Calculated properties

We ran RPBE//rev-vdW-DF2 on H elimination from adsorbed cyclo[CH(CH2CH3)CH2CH2CH2CH2] to adsorbed cyclo[C(CH2CH3)CH2CH2CH2CH2] plus adsorbed H on the Al-terminated NiAl(100) surface (remark: not checked against measurements) and found that its reaction energy (each species adsorbed separately) is -0.01 eV. When polar Pca2₁ HfO2 containing Gd on 6.25% of cation sites together with compensating O-site vacancies on 1.56% of O sites (coherent with the (001) plane of the polar phase at -1% biaxial strain, in its own most stable orientation, one SQS supercell (Hf30Gd2O63)) is calculated with DFT (r2SCAN) (remark: not checked against measurements), the energy relative to the polar Pca21 film is 0.0 meV per formula unit. We ran RPBE//rev-vdW-DF2 on the reaction CF3CO* → CF2CO* + F* on Rh(100) (remark: not checked against measurements) and found that its reaction energy (each species adsorbed separately) is 0.16 eV. We ran optB86b-vdW on a 6-layer stack of WSe2 in AbA BcB AbA BcB CaC BcB stacking (sites lettered from the bottom, anions in capitals) (remark: not checked against measurements) and found that its valence band maximum relative to the vacuum above is -5.037 eV and its conduction band minimum relative to the vacuum above is -3.986 eV. When Sc–O bond cleavage in ScF2(H2O)-OSc(OH)2(H2O) (a cluster model of Sc2O3) by H3PO4 in aqueous solution (explicit solvation by 3 further H2O, 1 mol dm⁻³ etchant, mechanism in which the metal first coordinates the new ligand) is calculated with r²SCAN-D4/SMD//B3LYP-D4 (remark: this method missed its lab check; the change with temperature is unreliable; the metal has fewer neighbors than in many solids, so may react far more easily than its film; the metal may hold too few waters; ωB97M-V's barriers on metals are below measured ones; forms with a further bridge, which can be much lower, were left out), the log10 of the Eyring rate per bond in s⁻¹ (80 °C, 1 mol/L of etchant) is 6.9 and the log10 of the Eyring rate per bond in s⁻¹ (160 °C, 1 mol/L of etchant) is 7.8. We ran r²SCAN with a full core hole on an O atom (neighbours Zn at 1.92 Å (which has 4 O), In at 2.03 Å (5 O), In at 2.07 Å (6 O)) in amorphous phase of In-Ga-Zn-O with 5:1:3 cation stoichiometry (quenched sample #6, defects: none, rearranged to lower energy, broadening: 1 eV, energy calibration: measured ZnO peak) (remark: such values missed their lab check; a learned potential made the glass) and found that its onset of the O K-edge absorption (where the cross-section reaches 0.25 Mb) is 531.39 eV, its centroid of the O K-edge absorption (over 528 to 548 eV) is 538.68 eV, its peak energy of the O K-edge absorption (1st of 4 peaks) is 533.6 eV, its peak energy of the O K-edge absorption (2nd of 4 peaks) is 539.0 eV, its peak energy of the O K-edge absorption (3rd of 4 peaks) is 541.6 eV and its peak energy of the O K-edge absorption (4th of 4 peaks) is 545.3 eV. We ran hybrid DFT (HSE06) on an added N atom (bonded to 2 Ga at 1.91 to 1.95 Å, 1 Zn at 1.95 Å and 1 In at 2.17 Å; 2.2 Å into the amorphous InGaZnO4 from the interface) at an O vacancy with added N (charge -1; 2.2 Å into the amorphous InGaZnO4 from the interface) in a stack of amorphous InGaZnO4 capped with amorphous SiO2 (model no. 2) (remark: one small model of the interface; includes a wider rearrangement of the stack) and found that its intrinsic-atomic-orbital (IAO) charge of N (ground state) is -1.12 e. When the etch step (*O)2SiF2 + Cl2(g) → (*O)SiClF2 + *OCl (Cl2 breaking the Si-O back bond; once the site has reacted with 1 HF) on low quartz SiO2(10-10) with 7.6 vicinal silanols per square nanometre (1.31 nm² surface cell) is calculated with r²SCAN+rVV10, the change in the cell's outward dipole (with the products adsorbed, from the surface before the step) is 0.12 e Å.